DFT results

1. alpha-quartz silica [P3<sub>2</sub>21, #154], pair made of germanium substituting for silicon and the silicon vacancy, minimum-energy configuration at every charge state: DD-r2SCAN (remark: depends on the cell's size; not checked against measurements) lowest eigenvalue of the elastic dipole tensor in charge state 0 (positive for lattice expansion) -21.3 eV, median of the three elastic dipole tensor eigenvalues for the defect with charge 0 (positive when the crystal tends to expand) 3.9 eV, largest eigenvalue of the defect force-dipole tensor at charge 0 (positive when the defect expands the lattice) 11.4 eV
2. wurtzite AlN [P63mc], Ti on Al's site next to Zn on Al's site, in its lowest form at each charge: DD-r2SCAN (remark: not checked against measurements) lowest principal value of the elastic dipole tensor for q = +1, E<sub>F</sub> = E<sub>VBM</sub> (positive = expansive) 8.7 eV, middle of the three eigenvalues of the elastic dipole P, charge state q = +1, Fermi level pinned at the VBM, P > 0 for expansion 9.2 eV, maximum principal elastic dipole, charge +1, E<sub>F</sub> − E<sub>VBM</sub> = 0 (positive for expansion) 10.4 eV
3. corundum (alumina), pair made of hafnium substituting for aluminum and zinc substituting for aluminum, minimum-energy configuration at every charge state: r2SCAN (remark: the supercell may bias an open shell's anisotropy; not checked against measurements) lowest principal value of the elastic dipole tensor for q = +1, E<sub>F</sub> = E<sub>VBM</sub> (positive = expansive) 20.0 eV, middle of the three eigenvalues of the elastic dipole P, charge state q = +1, Fermi level pinned at the VBM, P > 0 for expansion 23.8 eV, maximum principal elastic dipole, charge +1, E<sub>F</sub> − E<sub>VBM</sub> = 0 (positive for expansion) 26.5 eV
4. β-silicon nitride [P6<sub>3</sub>/m, #176], pair made of carbon substituting for nitrogen and magnesium substituting for silicon, minimum-energy configuration at every charge state: DD-r2SCAN (remark: the pair may not be bound; the supercell may bias an open shell's anisotropy; not checked against measurements) lowest principal value of the elastic dipole tensor for q = -2, E<sub>F</sub> = E<sub>VBM</sub> (positive = expansive) 16.0 eV, middle of the three eigenvalues of the elastic dipole P, charge state q = -2, Fermi level pinned at the VBM, P > 0 for expansion 22.6 eV, maximum principal elastic dipole, charge -2, E<sub>F</sub> − E<sub>VBM</sub> = 0 (positive for expansion) 29.0 eV
5. 4H-silicon carbide [P6<sub>3</sub>mc, #186], pair made of magnesium substituting for silicon and a fluorine interstitial defect, minimum-energy configuration at every charge state: HSEsol (remark: not checked against measurements) lowest principal value of the elastic dipole tensor for q = -1, E<sub>F</sub> = E<sub>VBM</sub> (positive = expansive) 17.6 eV, middle of the three eigenvalues of the elastic dipole P, charge state q = -1, Fermi level pinned at the VBM, P > 0 for expansion 18.1 eV, maximum principal elastic dipole, charge -1, E<sub>F</sub> − E<sub>VBM</sub> = 0 (positive for expansion) 33.4 eV
6. monoclinic hafnium oxide, pair made of sulfur substituting for oxygen and titanium substituting for hafnium, minimum-energy configuration at every charge state: DD-r2SCAN (remark: not checked against measurements) lowest eigenvalue of the elastic dipole tensor in charge state 0 (positive for lattice expansion) 4.8 eV, median of the three elastic dipole tensor eigenvalues for the defect with charge 0 (positive when the crystal tends to expand) 17.3 eV, largest eigenvalue of the defect force-dipole tensor at charge 0 (positive when the defect expands the lattice) 21.3 eV
7. α-germanium, nitrogen–vacancy pair, minimum-energy configuration at every charge state: HSE06 (remark: the spin is unsure) lowest principal value of the elastic dipole tensor for q = -1, E<sub>F</sub> = E<sub>VBM</sub> (positive = expansive) -21.9 eV, middle of the three eigenvalues of the elastic dipole P, charge state q = -1, Fermi level pinned at the VBM, P > 0 for expansion -21.9 eV, maximum principal elastic dipole, charge -1, E<sub>F</sub> − E<sub>VBM</sub> = 0 (positive for expansion) -1.8 eV
8. zinc-blende GaAs [F-43m], Si on Ga's site next to interstitial H, in its lowest form at each charge: r2SCAN (remark: the pair may not be bound) lowest principal value of the elastic dipole tensor for q = +2, E<sub>F</sub> = E<sub>VBM</sub> (positive = expansive) 4.3 eV, middle of the three eigenvalues of the elastic dipole P, charge state q = +2, Fermi level pinned at the VBM, P > 0 for expansion 4.4 eV, maximum principal elastic dipole, charge +2, E<sub>F</sub> − E<sub>VBM</sub> = 0 (positive for expansion) 8.5 eV
9. monoclinic gallium oxide, pair made of tin substituting for gallium and zinc substituting for gallium, minimum-energy configuration at every charge state: DD-r2SCAN (remark: the supercell may bias an open shell's anisotropy; not checked against measurements) lowest principal value of the elastic dipole tensor for q = +1, E<sub>F</sub> = E<sub>VBM</sub> (positive = expansive) 10.3 eV, middle of the three eigenvalues of the elastic dipole P, charge state q = +1, Fermi level pinned at the VBM, P > 0 for expansion 13.2 eV, maximum principal elastic dipole, charge +1, E<sub>F</sub> − E<sub>VBM</sub> = 0 (positive for expansion) 13.3 eV
10. diamond cubic silicon, pair made of a substitutional indium atom and a substitutional indium atom, minimum-energy configuration at every charge state: DD-r2SCAN lowest principal value of the elastic dipole tensor for q = -1, E<sub>F</sub> = E<sub>VBM</sub> (positive = expansive) 7.5 eV, middle of the three eigenvalues of the elastic dipole P, charge state q = -1, Fermi level pinned at the VBM, P > 0 for expansion 16.8 eV, maximum principal elastic dipole, charge -1, E<sub>F</sub> − E<sub>VBM</sub> = 0 (positive for expansion) 16.8 eV
11. cubic yttrium oxide [Ia-3, #206], pair made of zirconium substituting for yttrium and zirconium substituting for yttrium, minimum-energy configuration at every charge state: DD-r2SCAN (remark: the pair may not be bound; not checked against measurements) lowest principal value of the elastic dipole tensor for q = +2, E<sub>F</sub> = E<sub>VBM</sub> (positive = expansive) -15.2 eV, middle of the three eigenvalues of the elastic dipole P, charge state q = +2, Fermi level pinned at the VBM, P > 0 for expansion -13.5 eV, maximum principal elastic dipole, charge +2, E<sub>F</sub> − E<sub>VBM</sub> = 0 (positive for expansion) -12.0 eV
12. HZO [Pc, #7], pair made of strontium substituting for hafnium and strontium substituting for hafnium, alloy with ordered site occupancies, energetically preferred defect structure taken separately for each charge: DD-r2SCAN (remark: not checked against measurements) lowest principal value of the elastic dipole tensor for q = -2, E<sub>F</sub> = E<sub>VBM</sub> (positive = expansive) 30.7 eV, middle of the three eigenvalues of the elastic dipole P, charge state q = -2, Fermi level pinned at the VBM, P > 0 for expansion 40.6 eV, maximum principal elastic dipole, charge -2, E<sub>F</sub> − E<sub>VBM</sub> = 0 (positive for expansion) 44.3 eV